Computed values

At the r2SCAN ΔSCF level, an O atom (bonded to 1 Al at 2.01 Å, 1 Ti at 2.03 Å and 2 Hf at 2.09 to 2.12 Å; 2.4 Å from the defect's centre; 1.5 Å into the monoclinic HfO2(001) from the electrode's outer plane) at interstitial H (1.8 Å into the monoclinic HfO2(001) from the electrode's outer plane) in a stack of monoclinic HfO2(001) sandwiched between Ti3AlC(001) electrodes (remark: atoms' shifts narrowly missed their lab check; one small model of the interface; the stack's own moments are left out; the shift's zero is unsure by a few tenths of an eV) shows a core-level O 1s binding-energy shift (relative to the mean line 3 to 5.5 Å from the metal in the monoclinic HfO2(001) without the defect) of -0.44 eV.

According to PBEsol ΔSCF on r2SCAN+rVV10 geometries, a C atom (in CH3; bonded to 3 H, and to Si of the surface; one of 2 alike) of reacted AlMe3 (split into CH3Al (on N) and 2 × CH3 (on Si)) on bare (10-10) β-Si3N4 (surface coverage 0.76 nm⁻²) (remark: its lab check passed, but had no case like this; other products may be lower) has a core-level C 1s binding energy (from the vacuum level of the adsorbate-free surface, calibrated to one measured line) of 290.17 eV.

At the r2SCAN on HSE06 geometries level, the complex formed by a substitutional fluorine impurity at the oxygen site and a substitutional titanium impurity at the zirconium site in monoclinic zirconium dioxide (charge 0, spin 1/2, on the O site with 3 Zr at a mean 2.09 Å, about C1 symmetry, nucleus: Zr with 7 O at 2.07 to 2.26 Å, 3.41 Å from the atom with the most spin) (remark: not checked against measurements) shows a quadrupole coupling eQVzz/h of ⁹¹Zr of -20.4 MHz.

According to PBEsol on rescaled r2SCAN geometries, an unsupported 1.25-nm-thick nanosheet with (110) faces, made of osmium monosilicide (OsSi) (space group Pm-3m, no. 221) (6 atomic layers thick, [001] transport direction, T = 300 K) (remark: not checked against measurements) has a ballistic conductance per width (Fermi level shifted by -0.2 eV) of 11.3 G₀/nm, a ballistic conductance per width (Fermi level shifted by -0.1 eV) of 11.2 G₀/nm, a ballistic conductance per width (Fermi level shifted by +0.1 eV) of 10.7 G₀/nm and a ballistic conductance per width (Fermi level shifted by +0.2 eV) of 10.0 G₀/nm.

According to HISS, an O vacancy with added 2 F near the interface of amorphous HfO2 on amorphous InGaZnO4 (2.0 Å into the amorphous InGaZnO4 from interface 2) (remark: one site in one model; shallow levels aren't counted; the defect moves or rebonds away from this site) has a stable charge with the Fermi level at the VBM of amorphous InGaZnO4 of 2 e and a stable charge with the Fermi level at the CBM of amorphous InGaZnO4 of 0.00 e.

According to PBE0-D3(BJ)/SMD//B3LYP-D4, the aqueous Si(SiH3)3–Br + F⁻ reaction (Si–Br scission, cluster model of Si after halogen etching) (associative pathway, 6 additional explicit waters, etchant concentration 1 mol/L) (remark: this method missed its lab check; the change with temperature is unreliable; rough, as its top isn't a saddle) has a log10 of the Eyring rate per bond in s⁻¹ (80 °C, 1 mol/L of etchant) of 6.8.

At the HSE06-D3(BJ)//r2SCAN+rVV10 with a ωB97M-V cluster correction level, the reaction O-H* + Zr(NMe2)4 → O-Zr(NMe2)3* + HNMe2 (first ligand exchange) on amorphous SiO2 with 4.1 OH per nm² (1.45 nm² cell) (remark: not checked against measurements; one patch of a glass that a learned potential made) shows an adsorption energy before reaction (negative if bound) of -1.26 eV.

At the r2SCAN molecular dynamics level, the recoil ejection of CuBr from the surface of copper (111) (clean starting surface, added bromine coverage 4.6 nm⁻²) (kick along the outward normal to the group CuBr as a whole with ligands that it shared with its neighbours, which has 9 Cu-Cu and 2 Br-Cu bonds to the surface and whose Cu lies 2.02 Å below the highest atom, 0.66 nm² cell at 0 K) (remark: not checked against measurements) shows an outward kinetic energy left to the CuBr once it has escaped (estimated after a recoil of 5.127 eV) of 0.03 eV and an outward kinetic energy left to the CuBr once it has escaped (estimated after a recoil of 7.073 eV) of 2.14 eV.

According to ωB97M-V with measured sublimation enthalpies, the reaction 1/2 [RhCl(PF3)2]2(g) + 1/4 N2H4(g) → Rh(s) + 2 PF3(g) + 1/4 N2(g) + HCl(g) (remark: this method missed its lab check) has a reaction enthalpy at 298 K of 0.45 eV.

At the r2SCAN with semicore states level, an In atom (bonded to 5 O at 2.09 to 2.25 Å) in a-In-Zn-O (cation ratio In:Zn = 1:5) (quenched, defect-free, sample ID 3) (remark: such values missed their lab check, which had only other elements; a learned potential made the glass; the sign means little, as η is near 1) shows a quadrupole coupling C_Q of ¹¹⁵In of 268 MHz.

At the HSE06 on r2SCAN geometries level, an O atom (neighbours Ga at 1.82 Å (which has 4 O), Zn at 1.98 Å (4 O), In at 2.15 Å (3 O); 3.28 Å from the defect) at an O vacancy holding one H (charge 0; as H on metal; the missing O was bonded to 1 Ga and 2 Zn; nearest metals Ga at 1.7 Å, Zn at 2.8 Å, Zn at 2.8 Å, In at 3.0 Å and In at 3.6 Å) in amorphous InGaZnO4 with a low mass density of 4.75 g cm⁻³ (remark: not checked against measurements; a learned potential made the glass; this form is never the stable one in HSE06) shows an isotropic ¹⁷O hyperfine coupling of -62.1 MHz, a principal ¹⁷O hyperfine value (smallest in size) of -46.9 MHz, a principal ¹⁷O hyperfine value (middle in size) of -47.2 MHz and a principal ¹⁷O hyperfine value (largest in size) of -92.2 MHz.

According to LAK on r2SCAN geometries, an O atom (bonded to 2 In and 1 Ga; to 1 In and 2 Ga without the defect; 2.35 Å from the defect) at an O vacancy (charge +2; the missing O was bonded to 3 In and 1 Ga; nearest metals Ga at 1.8 Å, In at 2.1 Å, In at 2.1 Å, In at 2.6 Å and Ga at 3.8 Å) in amorphous In-Ga oxide (In:Ga = 2:1) (remark: such values missed their lab check; a learned potential made the glass; includes a lasting rearrangement of the glass) has a quadrupole coupling C_Q of ¹⁷O of 3.34 MHz.

According to r2SCAN ΔSCF on HSE06 geometries, an O atom (bonded to 4 Hf at 2.11 to 2.69 Å; 2.5 Å from the defect's centre; 2.7 Å into the amorphous HfO2 from the interface) at interstitial O (charge 0; 1.8 Å into the amorphous HfO2 from the interface) in a stack of amorphous HfO2 film on amorphous SiO2 (remark: atoms' shifts narrowly missed their lab check; one small model of the interface; includes a wider rearrangement of the stack; atoms move off their sites) has a core-level O 1s binding-energy shift (relative to the mean line inside the amorphous HfO2 without the defect) of -0.25 eV.

At the CCSD(T)//ωB97X-D3(BJ) level, dissociative electron ionisation of an isolated GeCl3(OSiH3) molecule into GeCl3⁺, neutral SiH3O and 2 outgoing electrons (remark: not checked against measurements) shows a thermochemical threshold energy at 0 K of 12.97 eV.

At the transition-state theory on r2SCAN+rVV10 level, the reaction N2H4 → NHNH2* + H* (dissociative adsorption) on uncovered Au(111) surface (1.16 nm² surface cell) (remark: this method missed its lab check on barriers) shows a log10 of the rate of crossing the barrier in s⁻¹ (from the gas at 1 Torr, per free site, 200 °C) of -4.4, a log10 of the rate of crossing the barrier in s⁻¹ (from the gas at 1 Torr, per free site, 300 °C) of -3.1, a log10 of the rate of crossing the barrier in s⁻¹ (from the gas at 1 Torr, per free site, 400 °C) of -2.1, a log10 of the rate constant of crossing the barrier in s⁻¹ (from the adsorbed state, 100 °C) of -6.6, a log10 of the rate constant of crossing the barrier in s⁻¹ (from the adsorbed state, 200 °C) of -2.4 and a log10 of the rate constant of crossing the barrier in s⁻¹ (from the adsorbed state, 300 °C) of 0.4.

At the transition-state theory on r2SCAN+rVV10 level, the reaction Si-O + HCl → Si-Cl + H-O of one molecule with one Si-O bond in borophosphosilicate glass (BPSG) with 3 B and 2 P atoms per 14 Si atoms (Si28B6P4O75 cell) (attack at the Si of one SiO4 unit, 1.6 Å bond taken as typical, leaving O shared by 2 Si with a bridging angle of 138°) (remark: not checked against measurements; the glass is a bond-switching model; rough, as the saddle's unstable mode wasn't resolved; the attacked bond doesn't fully break; no tunnelling or back reaction) shows a log10 of the prefactor in s⁻¹ (including the zero-point term, 900 °C) of 11.9.